DFT results

We ran r2SCAN+U on TlFeOsO6 [No. 149] and found that its magnetic moment is 0.35 μB per atom.